DFT results

Pca21-phase ZrO<sub>2</sub> doped with 3.12% Gd and 3.12% Ga (cation-site basis) and containing 1.56% compensating O vacancies (O-site basis), at zero stress, single quasirandom Zr<sub>30</sub>GdGaO<sub>63</sub> supercell without domain walls, tensor axes: 1 long axis, 3 along P (P = 0 in fluorite) by r2SCAN+rVV10 (remark: not checked against measurements) -> stiffness tensor element c<sub>11</sub> 336 GPa, stiffness tensor element c<sub>22</sub> 385 GPa, stiffness tensor element c<sub>33</sub> 380 GPa, stiffness tensor element c<sub>23</sub> 130 GPa, stiffness tensor element c<sub>13</sub> 108 GPa, stiffness tensor element c<sub>12</sub> 144 GPa
vacancy-compensated Cr-doped Pca2₁ HfO<sub>2</sub>, Cr on 18.8% of cation sites and vacancies on 4.69% of O sites, at zero stress, single quasirandom Hf<sub>26</sub>Cr<sub>6</sub>O<sub>61</sub> supercell without domain walls, tensor axes: 1 long axis, 3 along P (P = 0 in fluorite) by r2SCAN+rVV10 (remark: not checked against measurements) -> stiffness tensor element c<sub>11</sub> 293 GPa, stiffness tensor element c<sub>22</sub> 373 GPa, stiffness tensor element c<sub>33</sub> 356 GPa, stiffness tensor element c<sub>23</sub> 120 GPa, stiffness tensor element c<sub>13</sub> 93 GPa, stiffness tensor element c<sub>12</sub> 132 GPa